First-principles data

[HSE] MgSc2O4(1 0 0) in No. 227, outermost layer half a plane of Mg, subsurface Sc2O4, from the bulk band edges: ionization energy = 6.85 eV
[r2SCAN with HSE06 band edges] Li3HoSb2 in No. 164: p-type Fermi-level pinning energy relative to the valence band maximum = -1.12 eV, depth of the n-type pinning level below EC = -0.56 eV
[DD-RSH-CAM] BaNdGaO4 in No. 19, Zr substitutional on Nd (remark: 4f levels left out): transition level (+1/−1) above Ev = 5.06 eV, transition level (+1/−1) below Ec = 1.68 eV
[HSE] AgBiSCl2 in Cmcm, Cl on S's site: transition level (+1/−1) above Ev = 1.74 eV, transition level (+1/−1) below Ec = 0.22 eV
[HSE] ordered Mg0.75Cd0.25Se(1 0 0) in No. 215, outermost layer half a plane of Mg, subsurface 2 Se, from the bulk band edges: CBM depth below vacuum = 3.11 eV
[DD-RSH-CAM] GeS in P21/m, F on S's site (remark: The perfect crystal gains by a distortion that a defect or a carrier set off in another calculation, so it is probably unstable at 0 K, and these numbers are for the undistorted form): donor level (+1/0) above Ev = 0.39 eV, donor level (+1/0) below Ec = 0.00 eV
[r2SCAN+rVV10] ZrS2.667Se0.333 in No. 11, statistically disordered mixed crystal: alloy formation energy relative to the end members = 3.0 meV/atom, interaction parameter of mixing Ω_mix = 0.041 eV per shared site, crystallographic density Dx = 3.96 g/cm³, excess volume relative to Vegard's law = 0.2 %
[r²SCAN] Co5Ga3 in Cmmm, (110) surface, ending in half a plane of CoGa over CoGa and 2 Co: isotropic surface stress f (tensile positive) = 2.3 N/m